[r2SCAN-D4/SMD//B3LYP-D4] hydrolysis of the Si–O bond of Si(CH₃)₂F-OSiH₃ (a low-k organosilicate cluster model) in aqueous solution, associative pathway in pure water, 3 extra explicit H2O (remark: this method missed its lab check; no saddle was found, so a constrained structure stands in for it; in ωB97M-V/SMD it lies below a neighboring minimum, so is no barrier from that side): Gibbs free energy change at 25 °C from the separated reactants to transition state 1 (Si-O bond-forming step) = 83.2 kJ/mol
[r2SCAN-D4/SMD//B3LYP-D4] aqueous reaction Si(NHSiH₃)₂F-NHSiH₃ + HF + H₃PO₄ (Si–N cleavage, silicon nitride cluster model), 3 additional explicit water molecules, 1 M preassociated etchant, associative pathway (remark: this method missed its lab check; no saddle was found, so a constrained structure stands in for it): Gibbs free energy change at 25 °C from the separated reactants to transition state 1 (Si-F bond-forming step) = 32.4 kJ/mol
[LC-ωPBE-D3(BJ)/SMD//B3LYP-D4] aqueous cleavage of the Si-Si bond of Si(OSiH3)(SiH3)(OH)-SiH3 (a cluster model of silicon with oxygen) by F⁻, associative pathway, 3 additional explicit waters, etchant concentration 1 mol/L (remark: this method missed its lab check; no saddle was found, so a constrained structure stands in for it; in ωB97M-V/SMD it lies below a neighboring minimum, so is no barrier from that side): Gibbs free energy change at 25 °C from the separated reactants to transition state 1 (Si-F bond-forming step) = 34.0 kJ/mol
[LC-ωPBE-D3(BJ)/SMD//B3LYP-D4] the aqueous cleavage of the Ge-Ge bond of Ge(GeH3)3-GeH3 (a cluster model of germanium) by OH⁻ with N(CH3)4⁺, 3 further explicit waters, etchant at 1 mol/L, its parts already together, direct path with no adduct (remark: this method missed its lab check; no saddle was found, so a constrained structure stands in for it): free energy of activation for step 1 (Ge-Ge bond rupture with Ge-O bond formation) relative to the separate reactants at 25 °C = 111.5 kJ/mol
[ωB97M-V/C-PCM//B3LYP-D4] aqueous Ge(OGeH₃)(OH)₂-OGeH₃ + H₂O₂ reaction (Ge–O cleaved, etchant O–O bond preserved, GeO₂ cluster model), associative pathway, 3 additional explicit waters, etchant concentration 1 mol/L (remark: this method missed its lab check): G(TS1) − G(separated reactants) for Ge–O bond formation with H transfer at 25 °C = 54.3 kJ/mol, relative Gibbs energy of intermediate 1 (adduct, 25 °C, separated reactants = 0) = 46.6 kJ/mol, G_rel of the 2nd TS (H transfer, 25 °C, reference: reactants at infinite separation) = 57.5 kJ/mol, G(TS3, Ge-O breaking) − ΣG(isolated reactants) at 25 °C = 41.0 kJ/mol
[ωB97M-V/SMD//B3LYP-D4] the aqueous oxidation of the Si-Si bond of SiH2(SiH3)-SiH3 (a cluster model of silicon) by HO2⁻, no further explicit waters, etchant at 1 mol/L, multistep oxidation (remark: this method missed its lab check; no saddle was found, so a constrained structure stands in for it; with so few waters the separated reactants lie too high, so the etchant seems too reactive): Gibbs free energy change at 25 °C from the separated reactants to transition state 1 (Si-O bond-forming step) = 28.6 kJ/mol
[ωB97M-V/SMD//B3LYP-D4] HCl-induced Ge–Cl bond rupture in Ge(OH)₃-Cl in aqueous media, 3 additional explicit water molecules, 1 M preassociated etchant, associative pathway (remark: this method missed its lab check; in ωB97M-V/SMD it lies below a neighboring minimum, so is no barrier from that side): Gibbs free energy change at 25 °C from the separated reactants to transition state 1 (Ge-Cl bond-forming step) = 19.4 kJ/mol, ΔG(isolated reactants → transition state 2) for cleavage of the Ge–Cl bond at 25 °C = 19.7 kJ/mol
[LC-ωPBE-D3(BJ)/SMD//B3LYP-D4] the aqueous cleavage of the Si-O bond of Si(OH)3-OH by acid hydrolysis with H3O⁺, 4 further explicit waters, etchant at 1 mol/L, associative path (remark: this method missed its lab check; in ωB97M-V/SMD it lies below a neighboring minimum, so is no barrier from that side; probably too high, as the hydronium must stay beside the bond): G(TS1) − G(separated reactants) for Si–O bond formation with H transfer at 25 °C = 63.3 kJ/mol
[ωB97M-V/C-PCM//B3LYP-D4] aqueous oxidation of the Si-Sb bond of Si(OH)3-SbH2 (a cluster model of antimony-doped silicon) by H2O2, stepwise oxidation mechanism, 3 additional explicit waters, etchant concentration 1 mol/L (remark: this method missed its lab check; in ωB97M-V/SMD it lies below a neighboring minimum, so is no barrier from that side): G(TS1) − G(separated reactants) for Si–O bond formation with H transfer at 25 °C = 72.9 kJ/mol
[PBE0-D3(BJ)/SMD//B3LYP-D4] edge-site Si(OH)F-Si bond of a Si10 cluster model of H-terminated Si(100), oxidized in water by a CH3CO3H + HF mixture, 3 more explicit waters, c(etchant) = 1 mol/L, etchant preassembled, oxidation in multiple steps (remark: this method missed its lab check; in ωB97M-V/SMD it lies below a neighboring minimum, so is no barrier from that side): G(TS1) − G(separated reactants) for Si–O bond formation with H transfer at 25 °C = 47.2 kJ/mol, G_rel of the 2nd TS (H transfer, 25 °C, reference: reactants at infinite separation) = 42.0 kJ/mol
[LC-ωPBE-D3(BJ)/SMD//B3LYP-D4] the aqueous cleavage of the Si-Br bond of Si(SiH3)3-Br (a cluster model of silicon after a halogen's etch) by water, 6 further explicit waters, in pure water, associative path (remark: this method missed its lab check; no saddle was found, so a constrained structure stands in for it): Gibbs free energy change at 25 °C from the separated reactants to transition state 1 (Si-O bond-forming step) = 26.7 kJ/mol
[r2SCAN-D4/SMD//B3LYP-D4] cleavage of the Si–N bond of the silicon nitride cluster model Si(NHSiH₃)₂(NH₂)-NH₂ by H₃PO₄ in aqueous solution, associative pathway, 3 additional explicit waters, etchant concentration 1 mol/L (remark: this method missed its lab check; no saddle was found, so a constrained structure stands in for it): Gibbs free energy change at 25 °C from the separated reactants to transition state 1 (Si-O bond-forming step) = 9.1 kJ/mol